Simulation summary

Within rev-vdW-DF2, LaIr4B4(001) (P4_2/n) (5.9 Å thick layer) is found to have an E_vac − E_F of 4.57 eV.

Within HSE06, the (110) surface of WIr (P4/mmm) (5.8 Å film) is found to have an E_vac − E_F of 4.81 eV.

The (100) surface of ScNi2B2C (I4/mmm) (6.7 Å film) was studied in r2SCAN, where its E_vac − E_F equals 4.38 eV.

Within r2SCAN, ErH3O3(0001) (P6_3/m) (5.2 Å thick layer) (remark: not the ground state; doubtful: the run may have ended in a false, metastable or unconverged electronic or spin state) is found to have an E_vac − E_F of 4.32 eV.

MgNiN(110) (P4/mmm) (11.0 Å thick layer) was studied in r2SCAN (remark: doubtful), where its E_vac − E_F equals 4.11 eV.

Within vdW-DF3-opt1, a (110) film of Ba3Ca (thickness ≈ 14 Å) is found to have an E_vac − E_F of 2.63 eV.

monoclinic NiTi(001) (18.6 Å thick layer) was studied in r²SCAN+rVV10, where its E_vac − E_F equals 4.10 eV.

Within r2SCAN, the (010) surface of Sc2PtPdGa4 (Amm2) (10.6 Å film) is found to have an E_vac − E_F of 4.40 eV.

Within PBEsol, Ag2SbS3(010) (Imm2) (11.8 Å thick layer) (remark: doubtful) is found to have an E_vac − E_F of 5.31 eV.

Within r2SCAN, Rh3Sn(10-10) (P6_3/mmc) (9.6 Å thick layer) is found to have an E_vac − E_F of 4.67 eV.

Mg6CuZn(100) (I4/mmm) (11.0 Å thick layer) was studied in r2SCAN, where its E_vac − E_F equals 3.92 eV.

Within AM05, the (110) surface of NiAu4 (I4/m) (4.5 Å film) is found to have an E_vac − E_F of 5.16 eV.